Q: What does HSE06 give for C3Ta2Ti (C2/m)?
A: The V/N is 10.7 A^3/atom.